Q: What does r²SCAN molecular dynamics give for a PKA on the O sublattice of Ga1 In1 O4 Zn1 (layered Ga/Zn-ordered phase, b < a < c, coordinated to 1 Ga + 3 In, 182 atoms, T = 0 K, direction about 3° from [001] at 56° to the closest bond, passing 1.7 Å from the O atom 4.5 Å along the path, one run at 15.7 eV recoil)?
A: The final number of gallium vacancies (V_Ga) is 0.00, the final number of indium vacancies (V_In) is 0.00, the final number of oxygen vacancies (V_O) is 1, the final number of zinc vacancies (V_Zn) is 0.00, the number of displaced atoms remaining (interstitial, off-site or antisite) is 1 and the N_repl (same-species replacements) is 0.00.